Calculated properties

When ordered Sc0.5In0.5N (No. 156) is calculated with r²SCAN+D3(BJ)-ATM, the computed VBM–CBM gap is 1.82 eV.
When the (100) surface of β-gallium oxide (17.9 Å slab) is calculated with GGA-PBE, the computed VBM–CBM gap is 2.19 eV. In experiments on bulk Ga2O3 (β, C2/m), the optical gap is 4.7 eV (single crystal, (100) face, UV transmission).
We ran GGA-PBEsol on the (100) surface of matlockite-type BaFI (No. 129) (13.8 Å slab) and found that its computed VBM–CBM gap is 3.75 eV.
When Li4GeO4 (Cmcm) is calculated with LDA, the computed VBM–CBM gap is 4.21 eV.